First-principles data

Crystal; Space group; System; Method; Average nearest-neighbor distance [Å]; Thickness d from the bottommost to the topmost atom [Å]; avg. interlayer spacing [Å]
HfTa2SnSe8; P2/m; 2D form, 2 layers; r2SCAN+D3(BJ); 2.594; 9.380; 6.155